According to r2SCAN+rVV10, the reaction Ru(EtCp)2 → Ru(EtCp)* + EtCp* (Ru(EtCp)2 = bis(ethylcyclopentadienyl)ruthenium) at a full inhibitor layer of acetic acid (bound by AcOH → C2H3O2* + ½ H2; 7.4 per nm²) on bare W(110) surface (A = 1.48 nm² per cell) (remark: not checked against measurements; a surface atom is drawn up, over an unknown barrier; from a constrained structure, not a true saddle; its electronic state is in doubt; the inhibitors move aside, over an unknown barrier) has an apparent activation energy relative to the separated reactants of 10.06 eV, a barrier height measured from the adsorbed state of 10.66 eV and a ΔE‡ shift of the TS level by the inhibitor (inhibited − uninhibited, best site on each) of 13.47 eV. According to DFT-r2SCAN, a Sn–Si defect pair (Sn_{Hf}–Si_{Hf}) in monoclinic HfO2 (charge 0, C1 symmetry, atom: the defect's Si, with 4 O as neighbours) has an on-site force constant along the stiffest axis (all other atoms fixed) of 42.2 eV/Å², an on-site IFC (intermediate axis, other atoms fixed) of 38.6 eV/Å² and a smallest eigenvalue of the on-site force-constant matrix with all other atoms held fixed of 26.3 eV/Å². According to r2SCAN+rVV10, one Ne atom in amorphous ZrO2 (at one cell's bottleneck, centred 1.49 Å from the nearest atom of the undisturbed glass, closest contact Ne to O 2.19 Å, at the transition state) (remark: a learned potential made the glass; bonds of the glass change) has a highest harmonic frequency of the guest (host atoms fixed) of 430 cm⁻¹ and a rigid-host harmonic frequency ω of guest mode 2 (in descending order of frequency) of 290 cm⁻¹. At the RPBE on r2SCAN+rVV10 geometries level, Rh on free-standing 1L h-BN with a V_B under +6% biaxial strain (tensile) (remark: not checked against measurements; leaving the opening costs more) shows a penetration barrier through the sheet from the landing site of 1.21 eV. According to HSE06 + Boltzmann transport with a constant mean free path, BaAg5 (P6/mmm) (geometry optimized at the r²SCAN level) (remark: the same calculation in r2SCAN missed its lab check; a component's sign depends on the scattering that is assumed; so anisotropic that a polycrystal's value can lie far from the mean) has a low-field Hall coefficient R0 for H ∥ a at T = 295 K of -1.34 ×10⁻¹⁰ m³/C, a low-field ordinary Hall coefficient RH at 295 K for B ∥ c of -6.92 ×10⁻¹⁰ m³/C and an ordinary RH at 295 K (low-field limit, directional average, negative if electron-like) of -3.20 ×10⁻¹⁰ m³/C. At the transition-state theory on optB88-vdW//r2SCAN+rVV10 level, the reaction [C2H5O]* + MoCl5 → Cl* + [C2H5O]MoCl4 at a full inhibitor layer of ethanol (bound by EtOH + OH* → C2H5O* + H2O; 3.4 per nm²), less one molecule per cell, on amorphous SiO2 with 4.1×10¹⁴ OH/cm² (surface cell area 1.45 nm², p = 10 Pa) (remark: not checked against measurements; one patch of a glass that a learned potential made; the slab has a lower form; with estimated vibrations) shows a log10(r_net / s⁻¹) per site at 250 °C, competing reactions neglected of -3.6, a log10(r_net / s⁻¹) per site at 400 °C, competing reactions neglected of -2.9 and a log10(r_net / s⁻¹) per site at 550 °C, competing reactions neglected of -2.5. At the rev-vdW-DF2 level, F adlayer on the Rh(111) surface (in-plane cell area 1.01 nm²) (remark: the surface itself rearranges) shows an integral formation energy per adsorbate at 17.9 nm⁻², referred to gaseous F2 of -1.78 eV. At the PW6B95-D3(BJ)//ωB97X-D3(BJ) level, the gas-phase ligand exchange Cu(iPr-amd) + AlH3 → CuH + AlH2(iPr-amd) (iPr-amd: N,N'-diisopropylacetamidinate) (remark: not checked against measurements) shows a ΔH of reaction at 298 K of -151.8 kJ/mol. At the rev-vdW-DF2 on r2SCAN+rVV10 geometries level, one HF molecule in Si36O75H6 model of amorphous SiO2 with a 1:6 OH-to-Si ratio (remark: not checked against measurements; the glass is a bond-switching model) shows an energy of solution at the energetically preferred site (w.r.t. the free gas, negative means bound, median of 5 model cells) of -0.61 eV. At the DFT (LDA) level, polar Pca2₁ Hf0.5Zr0.5O2 with cation-site La and anion-site F fractions of 3.12% and 1.56% respectively (0 GPa, Zr16Hf15LaO63F quasirandom supercell, single configuration) (remark: not checked against measurements) shows an a-axis lattice parameter of 5.212 Å, a b-axis lattice parameter of 5.020 Å and a c-axis lattice parameter of 5.038 Å. According to r2SCAN+rVV10, Si in place of Hf at the head-to-tail 90° domain wall on (011) in polar orthorhombic (Pca21) Hf0.5Zr0.5O2 (a twin that exchanges b and c, by the operation (a,c,b), cations ordered in planes that alternate along a, charge 0, defect at (0, 0, 0) of the non-polar parent's cell, one defect per 75 Å² of wall) (remark: not checked against measurements; the wall slides freely from some places; the wall is held partway through a step, so it depends on the defects' spacing) has a domain-wall binding energy of the defect (positive = bound) of 0.566 eV. At the r2SCAN+rVV10 level, atomic H adsorbed on fluorinated anatase TiO2(101), with 5.2 terminal F and 5.2 bridging F per nm² (at an adsorbate coverage of 0.86 per square nanometre) (remark: a self-trapped state could be lower; the gap nearly closes, so it's sensitive to the cell and method) shows a shortest bond from adsorbate H to surface O of 0.98 Å. According to DFT-PBEsol, Zn/O co-doped Al0.75Sc0.25N (8.33% Zn on metal sites, 8.33% O on anion sites) constrained to the flat-layered hexagonal geometry (0 GPa, Al32Sc12Zn4N44O4 quasirandom supercell, single configuration) (remark: not checked against measurements) has an energy relative to the wurtzite phase of 97.6 meV per formula unit. At the r2SCAN+rVV10 level, Co cluster with 5 atoms on Cu(100) (lowest in energy among the flat-lying isomers) shows a r_min(Co-Co) within the cluster of 2.33 Å, a shortest interatomic distance to Cu in the surface of 2.39 Å, a cluster charge by Bader (QTAIM) partitioning of 0.44 e, a net spin magnetization of the cluster by Hirshfeld partitioning of 10.2 μ_B and an adhesion energy relative to the free cluster frozen in its supported geometry (positive = bound) of 10.91 eV. According to LAK on r2SCAN geometries, an O atom (bonded to 2 In, 1 Ga and 1 Zn; 3.19 Å from the defect) at an O vacancy holding two H (charge 0; as two H on metals; the missing O was bonded to 1 In and 2 Ga; nearest metals Ga at 2.0 Å, Ga at 2.0 Å, In at 2.4 Å, Zn at 2.9 Å and Zn at 3.0 Å) in glassy InGaZnO4 (remark: such values missed their lab check; a learned potential made the glass) has a ¹⁷O QCC (C_Q) of -1.67 MHz. According to ωB97M-V//PBE0-D3(BJ), the gas-phase reaction SiPh(NMe2)3 → Si(NMe2)3 + Ph (remark: not checked against measurements) has a bond dissociation enthalpy, ΔH_298 of 443.7 kJ/mol, a G(products) − G(reactants) at 298 K and 1 bar of 381 kJ/mol, a G(products) − G(reactants) at 500 K and 1 bar of 338 kJ/mol and a G(products) − G(reactants) at 700 K and 1 bar of 295 kJ/mol. At the rev-vdW-DF2 level, the reaction Ti(cyclo[CCHCHCHCH])* → Ti* + cyclo[CCHCHCHCH]* on Si-terminated C49-TiSi2(021) (axes a < c < b) (remark: this method missed its lab check) shows a forward activation barrier from the adsorbed reactant of 2.31 eV. According to DFT-r2SCAN, Ir at the Al position (Ir_{Al}) in alpha-Al2O3 (R-3c) (total magnetic moment 2 μB for q = -2 and 1 μB for q = -3) (remark: one charge is never the lowest (negative U); the spin is unsure; this method missed its lab check) has a trap level Et − Ev (2−/3−) of 6.12 eV and a trap depth Ec − Et (2−/3−) of 1.03 eV. According to HSE06 + Boltzmann transport with a constant mean free path, LuNi4As2 (P4_2/mnm) (geometry optimized at the r²SCAN level) (remark: the same calculation in r2SCAN missed its lab check; the mean Hall coefficient's sign depends on the scattering that is assumed; so anisotropic that a polycrystal's value can lie far from the mean) has a low-field Hall coefficient R0 for H ∥ a at T = 295 K of -0.401 ×10⁻¹⁰ m³/C, a low-field ordinary Hall coefficient RH at 295 K for B ∥ c of -0.552 ×10⁻¹⁰ m³/C and an ordinary RH at 295 K (low-field limit, directional average, negative if electron-like) of -0.451 ×10⁻¹⁰ m³/C. At the a collision-limit estimate on ωB97M-V//PBE0-D3(BJ) level, the gas-phase reaction TiCl2(OH)2 → TiCl2(OH) + OH (remark: not checked against measurements) shows an upper-limit estimate of log10(k∞ / s⁻¹) at T = 200 °C of -27.2, an upper-limit estimate of log10(k∞ / s⁻¹) at T = 300 °C of -19.4 and an upper-limit estimate of log10(k∞ / s⁻¹) at T = 400 °C of -13.9. According to r2SCAN+rVV10, La-substituted Al0.75Sc0.25N in the layered hexagonal phase, kept flat, with La at 4.17% cation-site occupancy (0 GPa, Al34Sc12La2N48 quasirandom supercell, single configuration) has an average effective coordination number of Al of 4.4, an average bond length of Al of 1.967 Å, an average effective coordination number of Sc of 4.8, an average bond length of Sc of 2.115 Å, an average effective coordination number of La of 4.9 and an average bond length of La of 2.319 Å. At the transition-state theory on rev-vdW-DF2//r2SCAN+rVV10 level, the reaction Si4H10(g) → Si2H5* + Si2H5* (dissociative adsorption) at the two atoms of one dimer (bare Si and bare Si) on hydrogen-passivated (2×1) reconstruction of the silicon (001) surface, outside the reaction site (A = 2.36 nm² per surface cell) (remark: r2SCAN+rVV10 missed its lab check on barriers; a lower path may exist) shows a log10(rate/s⁻¹) per free site from the gas at 1 Torr, 400 °C of -1.0, a log10(rate/s⁻¹) per free site from the gas at 1 Torr, 600 °C of -0.6, a log10(rate/s⁻¹) per free site from the gas at 1 Torr, 800 °C of -0.3, a log10(rate/s⁻¹) per free site from the gas at 1 Torr, 1000 °C of -0.1, a log10(k/s⁻¹) from the adsorbed state at 400 °C of 7.0 and a log10(k/s⁻¹) from the adsorbed state at 600 °C of 8.6. At the PBEsol on HSE06 geometries level, a vacancy of C next to interstitial H in 3C-SiC (F-43m) (3C polytype, charge 0, spin 1/2, about C2v symmetry, nucleus: Si with 1 H at 1.63 Å and 3 C at 1.87 to 1.89 Å, with the most spin, mean of 2 alike) (remark: another electronic state than HSE06's; the isotropic part lacks core polarization) shows an isotropic ²⁹Si hyperfine parameter A_iso of -6.31 MHz and a b(²⁹Si) (A∥ = a + 2b) of -0.98 MHz. At the RPBE at r2SCAN's lattice level, a Sr–C defect pair (Sr_{Hf}–C_{O}) in ordered Hf0.5Zr0.5O2 (Pc) (polar orthorhombic phase, Hf and Zr in alternate (001) planes, charge +4, at a 3-fold site of O, C1 symmetry, local vibrational mode: the 2nd highest of 5) (remark: its lab check passed, but had no case like this; the structure changed as it relaxed) shows a harmonic frequency ω of 1421 cm⁻¹. According to DFT-r2SCAN, In2O3 (Ia-3) with Ga on 6.25% of the In sites (1.9×10²¹ cm⁻³) (periodic array of neutral dopants, site beside 6 O, at the undoped r2SCAN lattice, site symmetry -3, no spin-orbit coupling) (remark: the same calculation in HSE06 missed its lab check; another form is close in energy, and other methods may prefer it) has a theoretical doping-induced band gap change between the host-like band edges of -0.045 eV. According to ωB97M-V//ωB97X-D3(BJ), the gas-phase dissociation GeCl2(NMe2)2⁺ → GeCl2(NMe2)⁺ + NMe2 (remark: not checked against measurements) has a D(0 K) of 2.33 eV. At the r2SCAN-D4//ωB97X-D3(BJ) level, the gas-phase ion-pair formation e⁻ + Si(NMe2)2(OH) → Si(NMe2)2⁺ + OH⁻ + e⁻ (remark: not checked against measurements) shows a thermochemical threshold Eth(0 K) of 9.22 eV. At the r2SCAN+rVV10 on rescaled rev-vdW-DF2 geometries level, Ru substituting for one Co atom at a depth of 0.9 Å in Co/Si-terminated CoSi(100) (remark: the same calculation in rev-vdW-DF2 missed its lab check on pure metals; the slab may have a lower magnetic state) shows a segregation energy relative to the equivalent site 4.3 Å below the surface (negative if this site is favored) of -0.43 eV. At the r2SCAN+rVV10 level, atomic H adsorbed on β-Si3N4(0001) with 6.0 F and 6.0 NH per nm² (at an adsorbate coverage of 0.67 per square nanometre) shows a shortest non-bonded adsorbate H to surface H distance of 2.27 Å. According to r2SCAN + transition-state theory with r2SCAN vibrations, the Ni adatom on Si-terminated fluorite NiSi2(111) (bulk-terminated, minimum-surface-energy termination) (remark: this method missed its lab check on pure metals' adatoms; a lower path may exist; this ideal face wouldn't be stable in equilibrium) has a log10 of the defect diffusivity in cm²/s at 300 °C of -15.9. According to ωB97M-V//ωB97X-D3(BJ), dissociative electron attachment to gas-phase Mo(O)HCl yielding Mo(O)H⁻ + Cl (remark: not checked against measurements; a ground state's spin is unsure) has a thermochemical threshold Eth(0 K) of 3.49 eV. According to r2SCAN-D4//ωB97X-D3(BJ) (ωB97X-V for some structures), the gas-phase reaction MoCl5 + Si(NH2)4 → Mo(NHSi(NH2)3)Cl4 + HCl (second reactant: a molecular model of an amino group; surface modeled: silicon nitride) (remark: not checked against measurements; another of the model's groups binds in the highest saddle, which may lie too low) has an enthalpy of activation at 298 K (doublet pathway, from separated reactants) of -24.5 kJ/mol.